Computed values

Q: What does r2SCAN+rVV10 give for a free-standing Hf0.5Zr0.5O2 slab (parent phase: polar orthorhombic Pca21, orientation: (101), cation layers: 8) ([001] polar axis, layer-by-layer Hf/Zr ordering, biaxial strain ε = +1.5%, adsorbate-free) (remark: not checked against measurements; it may have no barrier to the lower form; only metastable)?
A: The effective coordination number (ECoN) of cation layer 7 from the positive polar face is 5.9 and the effective coordination number (ECoN) of cation layer 8 from the positive polar face is 4.7.